Q: What does LDA give for monoclinic SnGe$_2$O$_6$ in C2?
A: The E$_{mix}$ (ref. GeO$_2$ and SnO$_2$, both P3221) is -6.642 meV atom⁻¹.